Within DFT-PBE, Ta3Nb3Si2 (space group R32) is found to have a density of states within about 0.2 eV of the Fermi level of 1.118 states/eV per atom.
Sc$_{2}$InAlN$_{4}$ (space group No. 47) (15 GPa) was studied in DFT-PBEsol, where its volume equals 10.2 Å³/atom.
Within DFT-PBEsol, CaIrO3-type gallia (space group No. 63) is found to have an energy relative to the C2/m structure of 254.8 meV/atom.
Within DFT-PBE, Al$_{2}$BN$_{3}$ (space group No. 186) (remark: doubtful: it includes the strain energy of another functional's geometry) is found to have a formation energy of -1.02 eV/atom.